| formula | system | method | remark | ⁶⁷Zn C_Q [MHz] |
|---|---|---|---|---|
| amorphous InGaZnO4 (a-InGaZnO4) | Zn atom (bonded to 5 O; 2.93 Å from the defect) at an O vacancy (charge 0; the missing O was bonded to 1 In and 2 Ga; nearest metals Ga at 1.6 Å, Ga at 1.8 Å, In at 2.3 Å, Zn at 2.9 Å and Zn at 3.0 Å) | LAK on r2SCAN geometries | such values missed their lab check; a learned potential made the glass | -15.2 |